{"compound": "Zn(OH)Cl", "space_group": "P63mc", "method": "r2SCAN+rVV10", "atomic volume [A^3/atom]": 12.3}